{"formula": "perovskite KMgF₃", "xc": "r2SCAN", "a-axis lattice constant [Å]": 3.971, "experiment": "a = 3.973 Å (perovskite)"}